DFT results

Zn2SiO4 (zinc silicate) [I-42d, No. 122] | PBEsol | electron effective mass 0.33 m_e